Computed values

Calculations on the gas-phase dissociative electron attachment e⁻ + RhCp(N2) → Rh(N2)⁻ + Cp with ωB97M-V//ωB97X-D3(BJ) (remark: not checked against measurements; a ground state's spin is unsure) yield a thermochemical onset at 0 K of 2.52 eV.
With PBE0-D3(BJ)//ωB97X-D3(BJ), we obtain for the gas-phase ion-pair formation e⁻ + InCl2(NEtMe) → InCl2⁻ + NEtMe⁺ (rearranged) + e⁻ (remark: not checked against measurements) a thermochemical onset at 0 K of 4.27 eV.
With CCSD(T)//ωB97X-D3(BJ), we obtain for the gas-phase dissociative ionization e⁻ + SiMe3(SH) → SiMe2(SH) + CH3⁺ + 2 e⁻ (remark: not checked against measurements) a thermochemical onset at 0 K of 13.68 eV.
Calculations on the gas-phase ion-pair formation e⁻ + InMe2(OPh) → InMe2⁺ + OPh⁻ + e⁻ with PBE0-D3(BJ)//ωB97X-D3(BJ) (remark: not checked against measurements) yield a thermochemical onset at 0 K of 6.40 eV.
With B2GP-PLYP-D3(BJ)//ωB97X-D3(BJ), we obtain for the gas-phase dissociative ionization e⁻ + Si(tBu)Cl2 → Si(tBu)Cl⁺ + Cl + 2 e⁻ (remark: not checked against measurements) a thermochemical onset at 0 K of 11.38 eV.
Calculations on the gas-phase dissociative ionization e⁻ + N2H2 → NH⁺ + NH + 2 e⁻ (parent molecule: diazene) with r2SCAN-D4//ωB97X-D3(BJ) (remark: a ground state's spin is unsure) yield a thermochemical onset at 0 K of 18.54 eV.
Calculations on the gas-phase dissociative ionization e⁻ + AsMe2 → AsMe⁺ + CH3 + 2 e⁻ with CCSD(T)//ωB97X-D3(BJ) (remark: not checked against measurements) yield a thermochemical onset at 0 K of 11.09 eV.
With PBE0-D3(BJ)//ωB97X-D3(BJ), we obtain for dissociative electron capture by gaseous MoCl2Br3 to give MoClBr3 + Cl⁻ (remark: not checked against measurements) a thermochemical onset at 0 K of -1.68 eV.
Calculations on the polar dissociation of an isolated CF3OCH3 molecule to CF3O⁻ and CH3⁺ by electron impact (parent molecule: methyl trifluoromethyl ether) with PBE0-D3(BJ)//ωB97X-D3(BJ) (remark: not checked against measurements) yield a thermochemical onset at 0 K of 9.64 eV.
Calculations on the gas-phase dissociative electron attachment e⁻ + NiCl2(OH2) → NiCl2⁻ + H2O with r2SCAN-D4//ωB97X-D3(BJ) (remark: not checked against measurements) yield a thermochemical onset at 0 K of -1.91 eV.
Calculations on dissociative electron capture by gaseous SiOI2 to give SiOI + I⁻ with ωB97M-V//ωB97X-D3(BJ) (remark: not checked against measurements) yield a thermochemical onset at 0 K of -0.31 eV.
Calculations on the gas-phase dissociative ionization e⁻ + In(iPr)3 → In(iPr)2⁺ + iPr + 2 e⁻ with PBE0-D3(BJ)//ωB97X-D3(BJ) (remark: not checked against measurements) yield a thermochemical onset at 0 K of 7.58 eV.